* MnIn5Br8 (R3m): r2SCAN+U+rVV10 shifted to the HSE06 gap refractive index extrapolated to infinite wavelength 2.36, ε∞ 5.59, refractive index at 589 nm 2.00, static electronic birefringence 0.179, 589 nm birefringence 0.332, photon energy at which the direct absorption coefficient reaches 1 μm⁻¹ 1.27 eV
* monoclinic AlAuTe2 (Cc): r2SCAN+rVV10 effective hole mass for density of states calculations 0.48 m_e, effective DOS Nv (T = 300 K) 8.4e+18 per cm³, energy offset between the first and second valence bands 0.80 eV
* monoclinic La3Pd4Zn2 (C2/m): DFT (r2SCAN) average Bader volume of La 23.2 Å³, average Bader volume of Pd 23.4 Å³, average Bader volume of Zn 17.7 Å³
* BaPdPtO6 (P312): DFT (r2SCAN) bulk modulus B 94 GPa
* tetragonal NiRu5V4 (P4/mmm): DFT (r2SCAN) PDOS(EF) of vanadium 3d orbitals per eV per atom of V 0.92, PDOS(EF) of nickel 3d orbitals per eV per atom of Ni 1.12, PDOS(EF) of ruthenium 4d orbitals per eV per atom of Ru 0.49
* orthorhombic FeNi3 (Imm2): DFT (r2SCAN) unscreened plasma energy of the conduction electrons 6.51 eV, lowest principal unscreened plasma frequency 5.96 eV, LSPR quality factor −ε′/ε″ (λ = 633 nm) 0.36, opaque-surface solar absorptance α_sol 32 %, visible light transmission (VLT) through a 10 nm film 18 %, spectral extent of optical hyperbolicity 0.00 eV
* orthorhombic BaTi4O9 (BT4) (Pmmn): DFT (r2SCAN) C44 50.7 GPa, C55 62.5 GPa, C66 42.0 GPa
* tetragonal Ag2Mg3 (I4/mmm): DFT (r2SCAN) average Bader volume of Mg 8.1 Å³, average Bader volume of Ag 34.9 Å³
* rhombohedral Br2Mg2S (R-3m): r2SCAN+rVV10 effective mass of holes in the a–b plane 1.6 m_e, hole effective mass along c 5.3 m_e
* monoclinic FMnO (C2/m): hybrid DFT (HSE06) calculated lowest direct bandgap 3.36 eV
* hexagonal NiP3Sr2Zn2 (P63/mmc): DFT (r2SCAN) principal EFG component Vzz at the Sr site -3.27 ×10²¹ V/m², η of the EFG at Sr 0.00, magnitude of e²qQ/h at the Sr site 24.1 MHz, Sr NQR frequency ν_NQR (highest line) 4.01 MHz, principal EFG component Vzz at the Zn site 2.15 ×10²¹ V/m², η of the EFG at Zn 0.00
* CoGeRuO6 (P-31c): r2SCAN+U DOS at the Fermi level 0.35 per eV per atom